- Hg1 Sn3 (0001) (P6₃/mmc, #194), film thickness 11.0 Å: r²SCAN calculated band gap 0.00 eV
- A15 Nb₃Ga, Al at the Ga position, with 12.5% aluminum: r²SCAN density of states within about 0.4 eV of the Fermi level 1.184 states/eV per atom
- W2MoN3 (Amm2), neutral Mo-on-W antisite (site 2 of 2), 30-atom cell: GGA-PBEsol density of states within about 0.4 eV of the Fermi level 0.527 states/eV per atom
- O4 Si1 Sn1 (Pc, #7): SevenNet-0 (machine-learned potential) volume 18.6 Å³ per atom
- Pb3 S2 Se1 (010) (Immm, #71), film thickness 12.0 Å: DFT-LDA electron affinity 3.70 eV
- Au1 Li2 Mg3 (101̄0) (P3̄m1, #164), film thickness 4.0 Å: GGA-PBEsol mean distance to the nearest neighbour 2.794 Å, distance between the film's outermost nuclei 3.573 Å, shortest distance between two atoms 2.778 Å
- Mo1 Si4 W1, (100) surface slab, approximately 8 Å in thickness, {001}-oriented with respect to the parent tetragonal axes: GGA-PBE work function 4.48 eV
- Ge1 O8 Si1 Zn4 (I4̄, #82): HSE calculated widest gap near the Fermi level 4.224 eV, calculated gap between filled and empty levels 4.224 eV
- PtPd (I41/amd), (110) surface, 8.4 Å film: rev-vdW-DF2 work function 5.36 eV
- Mg4 O5 Zn1 (R3̄m, #166), Ag at the Zn position, site fraction 1/4: r²SCAN calculated widest gap near the Fermi level 2.625 eV, calculated gap between filled and empty levels 0.000 eV
- CdO, (110) film, about 14 Å thick, with Ni for the outermost Cd: DFT-LDA net magnetic moment 0.07 μB per atom
- Cd1 Hg1 Te2 (112̄0) (P3m1, #156), film thickness 11.5 Å: r²SCAN mean distance to the nearest neighbour 2.799 Å, distance between the film's outermost nuclei 9.670 Å, shortest distance between two atoms 2.758 Å